Calculated properties

Within DFT (PBEsol), InGa₂Al₂P₃Sb₂ (C2) is found to have a harmonic mean of the directional hole effective masses of 0.163 mₑ and an energy of mixing ΔE_mix (reference states: In₃Al₂P₃Sb₂ and Ga₃Al₂P₃Sb₂, both in space group Imm2) of 2.845 meV atom⁻¹. Y₂FePt₃Si₄ (C222) was studied in r²SCAN+SOC, where its density of states within about 0.4 eV of the Fermi energy equals 0.382 states/eV per atom. Within hybrid DFT (HSE06), a Va_Al⁰ center (next to 3 P and 1 Sb) in In₃Al₃P₅Sb (Cm) (36-atom supercell, referenced to the pure elements) (remark: doubtful: it includes the strain energy of another functional's geometry) is found to have an E_f of 3.8 eV. Within DFT (r2SCAN), the (010) surface of Ba2RuO2Se2 (C2/m) (10.0 Å film) is found to have a max. atomic spin moment m_s of 1.312 μB. Ti₅IrGa₂ (I4/mmm) was studied in DFT (PBEsol), where its density of states within about 0.2 eV of the Fermi energy equals 0.666 states/eV per atom, its Hill shear modulus equals 68.73 GPa, its Hill Young's modulus E_H equals 179.3 GPa, its elastic tensor component C11 equals 261.3 GPa, its elastic tensor component C12 equals 95.37 GPa and its elastic tensor component C13 equals 121.5 GPa. The (112̄0) facet of In₂GeSTe₂ (P3m1) (film thickness 8.3 Å) was studied in hybrid DFT (HSE06) (remark: doubtful: it includes the strain energy of another functional's geometry), where its surface energy per unit area equals 0.0 J m⁻². The (001) facet of AlP (aluminum phosphide) (P4₂/mnm) (film thickness 15.6 Å) was studied in DFT (PBEsol), where its E_vac − E_VBM equals 5.5 eV. Within vdW-DF3-opt2, Cd₄S₂TeSe (I4̄) is found to have an electron effective mass m* of 0.06 mₑ.